First-principles data

| Formula | Symmetry | Case | Functional | Remark | Formation energy [eV] |
|---|---|---|---|---|---|
| monoclinic Sn3PtSe8 | P2/m | neutral lithium interstitial, 24-atom supercell, referenced to the pure elements | PBE+D3(BJ) | - | -1.47 |
| hexagonal ZrTaN2 | P-6m2 | neutral tantalum monovacancy, 36-atom supercell, referenced to the pure elements | PBEsol | - | 3.16 |
| monoclinic InGaAs2 | Pm | neutral gallium monovacancy (site 4 of 4), 32-atom supercell, referenced to the pure elements | MACE-MPA-0 (machine-learned potential) | - | 2.27 |
| monoclinic In2GaAl2P5 | Cm | neutral aluminum interstitial, 30-atom supercell, referenced to the pure elements | PET-OMat-S (machine-learned potential) | - | 2.81 |
| SiGe | Pm | neutral Li interstitial, 32-atom cell, Si-rich | SevenNet-l3i5 (machine-learned potential) | - | -0.25 |
| orthorhombic BaSrNb2O6 | Cmmm | neutral hydrogen interstitial, 30-atom supercell, referenced to the pure elements | PBE | doubtful: it includes the strain energy of another functional's geometry | 1.51 |
| tetragonal HfZrGe2O8 | I-4 | neutral zirconium-on-germanium antisite defect (site 1 of 2), 24-atom supercell, referenced to the pure elements | PBEsol | - | -4.61 |
| trigonal ZrTiS2Se2 | P-3m1 | neutral sulfur monovacancy, 24-atom supercell, referenced to the pure elements | PBE+D3(BJ) | - | 3.84 |
| tetragonal Nb5CN4 | I4/m | neutral niobium monovacancy (next to 1 C and 5 N), 30-atom supercell, referenced to the pure elements | PET-OMAD-S (machine-learned potential) | - | 1.38 |
| tetragonal iridium(IV) oxide | P42/mnm | neutral oxygen monovacancy, 24-atom supercell, Ir-rich conditions | PET-OMAD-S (machine-learned potential) | - | 2.44 |
| rhombohedral In2NS | R-3m | neutral sulfur-on-nitrogen antisite defect, 28-atom supercell, referenced to the pure elements | PBE | - | -1.02 |
| trigonal MoSSe | P3m1 | neutral molybdenum interstitial, 36-atom supercell, referenced to the pure elements | r2SCAN | doubtful: it includes the strain energy of another functional's geometry | 3.64 |
| dhcp palladium | P63/mmc | neutral vacancy (site 1 of 2), 36-atom supercell, referenced to the pure elements | r2SCAN | - | 1.20 |
| SC16 aluminium arsenide | - | neutral arsenic monovacancy, 32-atom supercell, Al-rich conditions | SevenNet-0 (machine-learned potential) | - | 1.57 |
| tetragonal ScAlN2 | P4/mmm | neutral nitrogen monovacancy (next to 4 Al and 2 Sc), 32-atom supercell, referenced to the pure elements | PBEsol | doubtful | 3.35 |
| cubic GeC7 | P-43m | neutral hydrogen interstitial, 64-atom supercell, Ge-rich conditions | MACE-MPA-0 (machine-learned potential) | - | 0.93 |